{"compound": "Ga3AlO6", "space_group": "R3", "system": "neutral Ga vacancy (V_Ga) (site 3 of 3), cell size N_atoms = 40", "method": "PBE+D3(BJ)", "net spin magnetic moment per cell [μ_B]": 3, "largest atomic spin magnetic moment [μ_B]": 0.346}
{"compound": "LiLaTi2O6", "space_group": "Pmm2", "system": "Hf substituting for Ti, 1 in 8", "method": "PBEsol", "calculated widest band gap in the vicinity of the Fermi level [eV]": 2.225, "calculated energy of the lowest unoccupied state relative to the highest occupied state [eV]": 2.225}